Computed values

Compound & Symmetry & Theory & ΔHf [eV/atom] \\
\hline
Zr2Pd2Ag & P4/mbm & r²SCAN & -0.51 \\
Rb2Mo(O2)4 & P2_1/c & r²SCAN & -1.18 \\
Zr2TaPd9 & P4/mmm & r²SCAN & -0.64 \\
Ti3AlCN & P-3m1 & r²SCAN & -1.19 \\